First-principles data

Within r2SCAN meta-GGA, the (112̄0) RbLi₂AcBi₂ surface in P3̄m1, #164 (4.9 Å film) is found to have a surface energy of 0.50 J/m2.